We ran MS2 on HfO2 (hafnium oxide) in #61 and found that its computed smallest direct gap is 4.203 eV. In the lab, HfO2 (phase not stated) shows a smallest direct gap of 5.9 eV.

We ran WC on In2NP in Pmc21 and found that its computed band gap is 0.00 eV.

When an In5P3Sb2(100) slab in #119 (thickness t = 6.5 Å) is calculated with PBE+D3, the electron affinity is 4.42 eV.

When Sb2STe2 in #160 is calculated with DFT-HSE06 (remark: doubtful: the k-points may have missed a band edge, or a crossing of bands), the computed band gap is 0.67 eV.

When a SnSiO4(010) slab in #65 (thickness t = 13.0 Å) is calculated with DFT (LDA), the ionization potential is 7.62 eV.

When neutral interstitial Cu in CuSi2P3 in #156 (24-site supercell, all Δμ = 0 relative to the elemental phases) is calculated with DFT-PBEsol (remark: doubtful: it includes the strain energy of another functional's geometry), the defect formation energy is 0.43 eV.

When CaMg2As2 (calcium magnesium arsenide) in #12 is calculated with DFT-PBE, the static permittivity is 16.3.

When CuAu-type InGaAs2 is calculated with DFT-HSE06, the computed band gap is 0.69 eV. When Ga0.5In0.5As (alloy, F-43m) is measured, the band gap is 0.72 eV (polycrystal, 300 K, direct, n = 5e16 to 2.5e18 cm-3, photoconductivity).

We ran AM05 on a neutral Si antisite on the Zn site in ZnSiN2 in #166 (28-site supercell, all Δμ = 0 relative to the elemental phases) (remark: doubtful: it includes the strain energy of another functional's geometry) and found that its defect formation energy is 2.58 eV.

When a Pb2SnSeTe2(100) slab in #44 (thickness t = 6.7 Å) is calculated with DFT-PBEsol, the surface energy is 0.50 J/m².

When a neutral Ti antisite on the Ir site in A15 Ti3Ir (32-atom cell, Ti-rich growth conditions) is calculated with PET-MAD-S 1.6 (machine-learned potential), the defect formation energy is 0.57 eV.

When HfTa2C3 (hafnium tantalum carbide) in #71 is calculated with PET-OMat-S (machine-learned potential), the shear modulus (Hill average) is 190.0 GPa, the Young's modulus (Hill average) is 466.7 GPa, the highest zone-centre vibration of the computed cell is 637.3 cm⁻¹, the energy of mixing from TaC and HfC in the Fm-3m structure is -33.51 meV/atom, the Poisson's ratio (Hill average) is 0.228 and the longitudinal speed of sound in a polycrystal is 6.262 km/s.

When a 2D sheet of 1T-FeCl2 (3 monolayers) is calculated with rev-vdW-DF2, the mean distance to the nearest neighbour is 2.450 Å, the height between the outermost atoms is 14.57 Å and the mean spacing of the layers is 5.874 Å.

We ran SevenNet-0 (machine-learned potential) on SnGe3O8 in C2/m and found that its volume is 10.4 Å³ per atom.

We ran PET-OMAD-S (machine-learned potential) on SnSe2 (tin selenide) in #227 and found that its energy of formation is -0.35 eV per atom. Experimentally, SnSe2 (P-3m1) has a formation enthalpy of -124.7 kJ/mol (298 K).

When a t-LaVO4(110) slab (thickness t = 10.5 Å) is calculated with DFT-PBEsol, the electron affinity is 4.31 eV.